At the LAK on r²SCAN geometries level, an O atom (bonded to 2 In and 2 Zn at 2.03 to 2.32 Å) in amorphous In-Ga-Zn oxide (In:Ga:Zn = 1:1:2) (defect-free, quenched sample 4) (remark: such values missed their lab check; a learned potential made the glass; the sign means little, as η is near 1) shows a quadrupole coupling C_Q of ¹⁷O of -2.00 MHz. According to LAK on r²SCAN geometries, an O atom (bonded to 1 In, 1 Ga and 1 Zn; 3.57 Å from the defect) at interstitial H (charge -1; as H on metal; nearest metals Zn at 1.7 Å, Zn at 2.1 Å, Ga at 2.5 Å, In at 3.2 Å and Zn at 3.4 Å) in amorphous In-Ga-Zn oxide (In:Ga:Zn = 1:3:2) (remark: such values missed their lab check; a learned potential made the glass; usually not the lowest form at this charge) has a quadrupole coupling C_Q of ¹⁷O of 4.68 MHz. According to r2SCAN meta-GGA, an O atom (bonded to 1 In, 1 Ga and 1 Zn at 1.82 to 2.05 Å) in InGaZnO₄ (amorphous, low density, 5.24 g/cm³) (pristine structure from quench run 7) (remark: such values missed their lab check; a learned potential made the glass) has a quadrupole coupling C_Q of ¹⁷O of 4.84 MHz and a field-gradient asymmetry η of 0.72. At the r2SCAN meta-GGA level, an O atom (bonded to 2 In and 1 Ga at 1.94 to 2.19 Å) in amorphous In-Ga-O with In:Ga = 1:1 (pristine structure from quench run 1) (remark: such values missed their lab check; a learned potential made the glass) shows a quadrupole coupling C_Q of ¹⁷O of -4.16 MHz and a field-gradient asymmetry η of 0.86. At the HSE06 on r²SCAN geometries level, an O atom (bonded to 2 In and 2 Zn at 1.87 to 2.49 Å) in In-Ga-Zn oxide (amorphous, 5:1:3 metal atomic ratio) (pristine structure from quench run 2) (remark: such values missed their lab check; a learned potential made the glass) shows a quadrupole coupling C_Q of ¹⁷O of -2.32 MHz. At the LAK on r²SCAN geometries level, an O atom (bonded to 1 In, 1 Ga and 2 Zn; 3.06 Å from the defect) at interstitial H (charge -1; as H on metal; nearest metals Zn at 1.6 Å, Zn at 1.9 Å, Zn at 2.8 Å, Zn at 3.0 Å and In at 3.1 Å) in amorphous In-Ga-Zn oxide (In:Ga:Zn = 2:1:3) (remark: such values missed their lab check; a learned potential made the glass; the structure isn't a minimum in HSE06; usually not the lowest form at this charge) shows a quadrupole coupling C_Q of ¹⁷O of -2.46 MHz. According to LAK on r²SCAN geometries, an O atom (bonded to 2 In and 2 Zn at 2.05 to 2.26 Å) in amorphous In-Zn-O with In:Zn = 1:5 (pristine structure from quench run 2) (remark: such values missed their lab check; a learned potential made the glass) has a quadrupole coupling C_Q of ¹⁷O of 2.82 MHz. According to r2SCAN meta-GGA, an O atom (bonded to 1 In, 1 Ga and 1 Zn; 3.63 Å from the defect) at an O vacancy (charge 0; the missing O was bonded to 2 In and 2 Zn; nearest metals Zn at 1.6 Å, Zn at 1.9 Å, In at 2.1 Å, In at 2.5 Å and Ga at 3.4 Å) in In-Ga-Zn oxide (amorphous, 2:1:1 metal atomic ratio) (remark: such values missed their lab check; a learned potential made the glass) has a quadrupole coupling C_Q of ¹⁷O of 4.51 MHz and a field-gradient asymmetry η of 0.55. At the r2SCAN meta-GGA level, an O atom (bonded to 3 In and 1 Ga; 3.60 Å from the defect) at interstitial H (charge -1; as H on metal; nearest metals In at 1.8 Å, In at 2.2 Å, Ga at 2.3 Å, In at 2.6 Å and Ga at 3.5 Å) in amorphous In-Ga-O with In:Ga = 2:1 (remark: such values missed their lab check; a learned potential made the glass; usually not the lowest form at this charge) shows a quadrupole coupling C_Q of ¹⁷O of -3.89 MHz and a field-gradient asymmetry η of 0.26. According to HSE06 on r²SCAN geometries, an O atom (bonded to 2 In, 1 Ga and 1 Zn; 3.52 Å from the defect) at an O vacancy holding one H (charge -1; as H on metal; the missing O was bonded to 3 In and 1 Zn; nearest metals Ga at 1.7 Å, In at 1.7 Å, In at 2.5 Å, In at 2.9 Å and Zn at 3.2 Å) in In-Ga-Zn oxide (amorphous, 4:1:1 metal atomic ratio) (remark: such values missed their lab check; a learned potential made the glass; metals trap two of the electrons, and in HSE06 such forms are almost never as stable as charge +1) has a quadrupole coupling C_Q of ¹⁷O of -2.44 MHz. At the LAK on r²SCAN geometries level, an O atom (bonded to 1 In and 3 Zn; 3.69 Å from the defect) at an O vacancy holding one H (charge -1; as H on metal; the missing O was bonded to 2 In and 2 Zn; nearest metals In at 1.6 Å, In at 1.9 Å, In at 2.5 Å, Zn at 2.5 Å and Zn at 2.8 Å) in In-Ga-Zn oxide (amorphous, 5:1:6 metal atomic ratio) (remark: such values missed their lab check; a learned potential made the glass; it may ionize in a larger cell; metals trap two of the electrons, and in HSE06 such forms are almost never as stable as charge +1; includes a lasting rearrangement of the glass; the sign means little, as η is near 1) shows a quadrupole coupling C_Q of ¹⁷O of -1.79 MHz. According to r²SCAN with semicore states, an O atom (bonded to 2 Ga and 1 Zn at 1.83 to 2.00 Å) in amorphous Ga-Zn oxide (Ga:Zn = 2:1) (defect-free, quenched sample 1) (remark: such values missed their lab check; a learned potential made the glass) has a quadrupole coupling C_Q of ¹⁷O of 5.67 MHz.